Task: estimate the PET-MAD-S 1.6 (machine-learned potential) result for AsGaS2Te (Imm2) (remark: doubtful: it relaxed to a cell whose proportions differ from the given one's by over 8%; without LO-TO splitting).
Answer: highest optical phonon frequency at Γ 346 cm-1

Task: estimate the PET-OMat-S (machine-learned potential) result for Ta2O5 (C2/m) (remark: without LO-TO splitting).
Answer: highest optical phonon frequency at Γ 973 cm-1

Task: estimate the PBE+D3(BJ) result for 1T-TaSe2 (remark: without LO-TO splitting).
Answer: highest optical phonon frequency at Γ 268 cm-1

Task: estimate the SevenNet-0+D3(BJ) (machine-learned potential) result for HfZrI8 (P2) (remark: without LO-TO splitting).
Answer: highest optical phonon frequency at Γ 169 cm-1